[HSE] NbTe4 in C2/c, Sn substituting for Nb, 1 in 6: computed gap between filled and empty levels = 0.000 eV
[CAM-B3LYP] GeSi2 in Pmna, #53, substitutional Co impurity at the Si site (Co_Si) (next to 4 Si), 1-in-16 replacement: computed gap between filled and empty levels = 0.000 eV
[r2SCAN+D3(BJ)-ATM] Cd4Zn4SeO7 in R3m, #160, dopants far apart: computed gap between filled and empty levels = 0.000 eV
[RS-DDH] Sc3Al3N2O6 in C2/m, neutral N vacancy, 28-atom cell: computed gap between filled and empty levels = 1.315 eV, net spin moment of the cell = 1 μB, largest spin moment on one atom = 0.188 μB